compound & symmetry & system & method & remark & calculated bandgap [eV] & experimental value \\
\hline
Na3Sb & Pmm2, No. 25 & - & PBEsol & - & 0.00 & Na3Sb (hexagonal, P63/mmc): band gap = 1.1 eV (n-type photocathode) \\
ordered AlSb0.25As0.75 & P-43m, No. 215 & uniaxially strained by +3% along [001], zero transverse strain & HSE06 & - & 1.33 & - \\
ordered W0.5Mo0.5O3 & Cmm2, No. 35 & initial structure: Cmm2, variant 2 & HSE06@PBE & doubtful: a label or description may not fit the structure that was computed & 2.75 & - \\
NbMoO4 & Cmmm, No. 65 & using the NbTiO4 cell parameters & PBE & - & 0.00 & - \\
Mg4HfSnSi2N8 & P1 & - & HSEsol & - & 3.55 & - \\
GeTe & - & 2D slab & HSE06 & - & 0.85 & - \\
WCrO4 & Cmmm, No. 65 & [001] axis strained uniaxially by +1.5% & PBE & - & 0.00 & - \\
InGa3O6 & Cm & at 4.5 GPa & PBE & - & 2.02 & (In0.25Ga0.75)2O3 (alloy): band gap = 4.55 eV (PLD film) \\